{"formula": "V_O near the a-Al2O3/a-SiO2 interface", "case": "within a-Al2O3, 1.2 Å beyond interface 1, first shell of 3 Al", "xc": "HSE06", "remark": "one site in one model; a metastable level; a nearby site is lower; a lower state of another sort isn't counted; includes a wider rearrangement of the stack; a lower structure may be missing; this method missed its lab check; includes rebonding", "vertical charge transition level above the VBM of amorphous Al2O3 (charge +1 → +2) [eV]": 1.37, "ionic relaxation energy in charge state +2 after a vertical transition from charge state +1 [eV]": 2.44, "mass-weighted distortion ΔQ (+2/+1) [amu^½ Å]": 15.1}